According to r2SCAN, the point defect B_{Al} (site 3 of 3) in Al3Ga4InN8 (Cm) (substitution level 1/9) has an energy of substitution of 2.66 eV. At the HSE06 level, the point defect Co_{Cu} in Al4CuMo (P4/mmm) (substitution level 1/4) shows an energy of substitution of 0.29 eV. According to HSE06, the point defect P_{S} (site 2 of 6) in SnMo3S6Se2 (P3m1) (substitution level 1/18) (remark: doubtful: it includes the strain energy of another functional's geometry) has an energy of substitution of 1.69 eV. At the SevenNet-0 (machine-learned potential) level, the point defect Sb_{Cr} in CrTa2 (I4/mmm) (substitution level 1/9) shows an energy of substitution of 0.46 eV. According to PBEsol, the point defect Co_{Cr} (site 2 of 2) in AuCr4GeC2 (P-6m2) (substitution level 1/16) has an energy of substitution of 0.48 eV. At the r2SCAN level, Ga substituting for Si in Sr2SiO4 (Fddd) (1 in 6) shows an energy of substitution of 6.23 eV. According to r²SCAN+SOC, W substituting for Nb in Ti3Ta4NbC4 (P3m1) (1 in 4) (remark: doubtful: it includes the strain energy of another functional's geometry) has an energy of substitution of 0.58 eV. At the MACE-MPA-0 (machine-learned potential) level, Tl substituting for K in Rb2KRhF6 (Fm-3m) (1 in 4) shows an energy of substitution of 2.30 eV.